Simulation summary

LaB6 (Pm-3m) by DFT-PBE -> mean density of states in a window of roughly ±0.2 eV centred on E_F 0.132 states/eV per atom
CuCdNiF6 (P-31c) by PBE+U -> cell volume per atom 13.1 Å3/atom
calcite-type ScBO3 (R-3c), +2.4% shear strain between [0001] and [1-100] by DFT-PBEsol -> E_strain 1.393 meV/atom, stress in shear 1.845 GPa
Ba2TaRuO6 (P4/mmm), -2% uniaxial strain along [100] by DFT-PBEsol (remark: doubtful) -> cell volume per atom 13.0 Å3/atom